{"formula": "RbPb4(AsO4)3", "sg": "P63", "xc": "HSE06 hybrid DFT", "computed lowest direct bandgap [eV]": 4.79, "computed band gap including spin-orbit coupling [eV]": 4.52}
{"formula": "vanadium dioxide(M1)", "sg": "No. 14", "xc": "HSE06 hybrid DFT", "computed lowest direct bandgap [eV]": 1.54}